Computed values

Within DFT (PBE), rhombohedral Li₇TaO₆ (R3, #146) (biaxial ε_∥ = +1.5%, (0001) plane) is found to have a cell volume per atom of 9.6 Å³ per atom. Within r2SCAN meta-GGA, cubic Ti₃Sn (Pm3̄m, #221) is found to have a cell volume per atom of 18.0 Å³ per atom.